DFT results

- LaLiTe₂ in P3m1, #156, in the LiYTe₂ lattice: PBEsol average nearest-neighbor distance 2.760 Å, mean distance d_avg of the 6 nearest atoms from the La site 3.140 Å
- GaMgNiRu in F-43m, #216, in the RuNiZnGa lattice: r2SCAN average nearest-neighbor distance 2.539 Å, mean distance d_avg of the 8 nearest atoms from the Mg site 2.539 Å
- Cu₂GeMgSeTe₃ in Cm, #8, in the MgCu₂SiSeTe₃ lattice: r2SCAN average nearest-neighbor distance 2.482 Å, mean distance d_avg of the 4 nearest atoms from the Ge site 2.561 Å
- KP₃ in I4/mcm, #140, in the RbP₃ lattice: r2SCAN average nearest-neighbor distance 2.374 Å, mean distance d_avg of the 8 nearest atoms from the K site 3.642 Å
- ClFO₆S₂Sc₂ in Pm, #6, in the Sc₂Se₂O₆ClF lattice: r2SCAN average nearest-neighbor distance 1.722 Å, mean distance d_avg of the 3 nearest atoms from the S site 1.551 Å
- AlBaMgSn₂ in I-4m2, #119, +1.5% [001]/[100] shear strain: r2SCAN average nearest-neighbor distance 3.022 Å, shortest Mg nearest-neighbour distance 2.866 Å, maximum first-shell bond length around magnesium 2.882 Å
- InAl3P4 in R3m, on the lattice of InAl3As4: r2SCAN average nearest-neighbor distance 2.467 Å, mean distance d_avg of the 4 nearest atoms from the P site 2.506 Å
- O₂Ti in Pca2₁, #29, in the HfO₂ lattice: r2SCAN (remark: doubtful: two programs disagree under PBEsol) average nearest-neighbor distance 1.871 Å, mean distance d_avg of the 7 nearest atoms from the Ti site 2.148 Å